At the HSE06 level, Rb2TeS4 (space group C2/m, monoclinic) shows a calculated bandgap of 2.40 eV.

According to r²SCAN, for the best-conducting or the mean polarisation, Ta5TiC5 (space group C2/m, monoclinic) (remark: above a zero of ε1 at 1.68 eV that is too damped to count) has an energy ħω_pl of the lowest plasma resonance (highest-conductivity or mean polarisation) of 23.79 eV.

At the r²SCAN+rVV10 level, Bi2MgSnO6 (space group P21/c) shows an incompressibility of 151 GPa.

At the Boltzmann equation in r²SCAN, with Y's mass set to 175 level, scheelite-type YAsO4 (temperature: 300, grain: 20, mass of: Y, mass: 175.0) shows a mean LTC at room temperature and 20 nm grain size from BTE calculations with the r2SCAN meta-GGA after changing one element's atomic mass of 3.38 W m⁻¹ K⁻¹.

According to Meep, on r²SCAN, Ru2FeTa3 (space group Cmmm, orthorhombic) has a polarization extinction ratio (PER) of the wire grid at 248 nm of 34.5 dB and a wire-grid polarizer transmittance at 248 nm of 48 %.

According to r²SCAN+rVV10, SrHF3 (space group Pnma, orthorhombic) has a crystal density of 4.18 g/cm^3, a signed distance to the hull of all other phases (positive above) of -18 meV per atom and a cohesion energy of 4.68 eV per atom. Experiment gives SrHF3 (phase not stated) a density of 3.999 g/cm³.

At the r2SCAN level, Al2GeO5(001) surface (space group I41/amd, tetragonal) shows an ionization potential of 7.41 eV.

According to r2SCAN, AlB2-type YB2 (space group P6/mmm) has a fraction of the positive contribution to thermal expansion canceled by modes with negative Grüneisen parameters at room temperature (r2SCAN) of 0.00 %, a mean linear thermal expansion coefficient at room temperature within the full quasi-harmonic approximation (r2SCAN) of 6.8 ppm/K and a mean (∂P/∂T)_V (300–1000 K, r2SCAN) of 4.11 MPa/K. Measurements on it find a linear thermal expansion coefficient of 9.4 10⁻⁶/K (AlB2 type, along a, 293 to 873 K).